Computed values

| compound | case | theory | remark | standard ΔG at 25 °C [kJ mol⁻¹] |
|---|---|---|---|---|
| aqueous conversion of [Ca(SO4)(H2O)5] (distorted pentagonal bipyramidal, singlet, ligand bound by 2 sulfuryl O) to [Ca(SO4)(H2O)7] (square antiprismatic, singlet, ligand bound by 1 sulfuryl O) | balanced by liquid water; ligand, in any protonation state: sulfate | ωB97M-V/SMD//B3LYP-D4 with no outer waters | not checked against measurements | 12.7 |